r2SCAN gives an O atom (bonded to 1 In, 1 Ga and 1 Zn; 3.82 Å from the defect) at interstitial H (charge +1; as a hydroxyl; nearest metals Zn at 2.3 Å, Ga at 2.5 Å, In at 2.7 Å, Zn at 2.8 Å and Ga at 3.0 Å) in amorphous 1:2:1 indium-gallium-zinc oxide (remark: not checked against measurements; a learned potential made the glass; includes a lasting rearrangement of the glass; without the cell's charged background, about 0.2 eV higher per unit of positive charge; with the core hole its sign may differ) an initial-state O 1s core-level shift (CLS) from the mean O binding energy in the defect-free film of -0.33 eV and a change in the atom's initial-state O 1s binding energy on introducing the defect of -0.01 eV.

harmonic transition-state theory on RPBE//rev-vdW-DF2 predicts that the reaction Al(CH3)2(Cp)* → Al(CH3)(Cp)* + CH3* on Al-terminated Al3Ta(110) (remark: only an estimate, as no saddle converged) has a base-10 logarithm of the forward reaction rate constant in s⁻¹ at 200 °C of 6.5, a base-10 logarithm of the forward reaction rate constant in s⁻¹ at 300 °C of 7.6, a base-10 logarithm of the forward reaction rate constant in s⁻¹ at 400 °C of 8.4, a base-10 logarithm of the per-site reverse rate constant in s⁻¹ at 300 °C and unit coverages of 6.4 and a base-10 logarithm of the reactive sticking coefficient at 300 °C of -10.7.

HSE06 predicts that Mg on Ga's site in β-Ga2O3 (C2/m) (charge +1, spin 1, on the Ga site with 6 O at a mean 2.00 Å, about C1 symmetry, nucleus: O with 2 Ga at 1.92 to 2.09 Å and 1 Mg at 2.15 Å, with the most spin) has a spin-up minus spin-down p occupation in the atom's PAW sphere of 0.700 electrons.

HSE06 ΔSCF on r²SCAN+rVV10 geometries gives a Ti atom (bonded to 4 Br, and to O of the surface) of intact adsorbed TiBr4 on SiO$_{2}$(101) (α-cristobalite, single SiOH: 4.9 nm⁻²) (surface coverage 0.61 nm⁻²) (remark: not checked against measurements; less sure for a transition metal in a compound) a Ti 2p3/2 chemical shift referenced to the titanium atom bonded to 4 Br in the free TiBr$_{4}$ molecule of -0.57 eV.